Calculated properties

Calculations on a (11-20)-oriented surface of rhombohedral CuNi2Y (space group No. 166) (4.0 Å film) with SOGGA (remark: doubtful: it includes the strain energy of another functional's geometry) yield a specific surface energy of 1.85 J/m2.
Calculations on the V_{Cd}^0 defect (site 1 of 4) in monoclinic Cd2MgTe3 (space group No. 8) (36-atom cell) with TM (remark: doubtful: the moment doesn't fit the electron count, so bands are partly filled on this k-mesh) yield a theoretical max. energy gap near EF of 1.440 eV and a theoretical energy of the lowest unoccupied state relative to the highest occupied state of 0.000 eV.
With DFT-r2SCAN, we obtain for YNiGeSi (space group Cmcm) a formation enthalpy of -0.86 eV atom⁻¹.
With DFT-PBEsol, we obtain for the V_{As}^0 defect (site 3 of 4) in monoclinic AlGa6As4Sb3 (space group No. 8) (42-atom cell, from the pure elements) a formation energy of 2.97 eV.
With DFT-HSE06, we obtain for tetragonal Nb2YLaO8 (space group No. 82) a V/N of 13.2 Å^3/atom.
With WC, we obtain for hexagonal ZnRh2Y3Mg3 (space group No. 189) (remark: doubtful: it includes the strain energy of another functional's geometry) a formation enthalpy of -0.49 eV atom⁻¹.
With GW (G0W0 from r2SCAN), we obtain for Ta2VO6 (space group C2/m) a theoretical max. energy gap near EF of 2.479 eV and a theoretical energy of the lowest unoccupied state relative to the highest occupied state of 2.479 eV.
With PBEsol+DMFT, we obtain for a neutral Ir-on-Ga antisite in FeIrGa (space group P-62m) (27-atom cell) a largest local d moment surviving at long times in the paramagnet of 2.592 μB and a maximum instantaneous local moment of a d shell of 2.803 μB.
Calculations on orthorhombic Mg2HgSnS3Te (space group No. 44) with DFT-HSE06 yield a theoretical band gap Eg of 0.00 eV.
Calculations on the (10-10) surface of MgCd2Se3 (space group P-3m1) (10.3 Å film) with DFT (LDA) yield a theoretical band gap Eg of 0.28 eV.
With DFT-PBEsol, we obtain for the V_{Ca}^0 defect in tetragonal ZnLaCa (space group No. 107) (27-atom cell) a DOS within ~0.4 eV of EF of 1.059 states/eV per atom.
With PET-OMat-S (machine-learned potential), we obtain for a (11-20)-oriented surface of rhombohedral PbCuF6 (space group No. 148) (10.8 Å film) a specific surface energy of 0.49 J/m2.
With DFT-HSE06, we obtain for the Ca_{Mg}^0 defect in trigonal InMgCa (space group No. 157) (27-atom cell, from the pure elements) (remark: doubtful: it includes the strain energy of another functional's geometry) a formation energy of 0.23 eV.
With MACE-MPA-0 (machine-learned potential), we obtain for a (100)-oriented surface of monoclinic Hf3Ca2O8 (space group No. 12) (5.2 Å film) a specific surface energy of 0.78 J/m2.
With mBEEF, we obtain for the Ti_{Hf} defect in tetragonal HfYGe (space group No. 129) (1 in 8) (remark: doubtful: it includes the strain energy of another functional's geometry) a substitutional energy of -0.03 eV.
With DFT-HSE06, we obtain for hexagonal CoFrF3 (space group No. 194) a theoretical max. energy gap near EF of 3.766 eV, a theoretical energy of the lowest unoccupied state relative to the highest occupied state of 3.766 eV and a largest local magnetic moment (spin contribution) of 2.716 μB.
With HISS, we obtain for a (11-20)-oriented surface of rhombohedral Ge5Si4C (space group No. 160) (7.6 Å film) a theoretical band gap Eg of 0.39 eV.
With r2SCAN+rVV10, we obtain for the (111) surface of Ni6Zn2C (space group Fm-3m) (16.6 Å film) a specific surface energy of 2.47 J/m2.
Calculations on monoclinic SnPb2CaS4 (space group No. 10) with DFT-PBEsol yield an elastic-constant Debye temperature TD of 265.5 K.
Calculations on a neutral S vacancy (site 2 of 3) in HfZrS3Te (space group P-3m1) (36-atom cell, from the pure elements) with rVV10 yield a formation energy of 4.08 eV.
Calculations on a (11-20)-oriented surface of hexagonal GaPt2La (space group No. 194) (10.9 Å film) with DFT-HSE06 yield a work function φ of 3.65 eV.
Calculations on a sheet of RhTeBr (space group P3m1) (3 layers) with LDA+SOC (remark: doubtful) yield a valence band maximum below the vacuum level of 4.24 eV.
Calculations on the (100) surface of CaCo2BP (space group I4mm) (7.2 Å film) with DFT-HSE06 yield a theoretical band gap Eg of 0.00 eV.
With DFT-HSE06, we obtain for a (010)-oriented surface of monoclinic Yb2OS2 (space group No. 14) (10.0 Å film) (remark: doubtful: it includes the strain energy of another functional's geometry) a specific surface energy of 1.18 J/m2.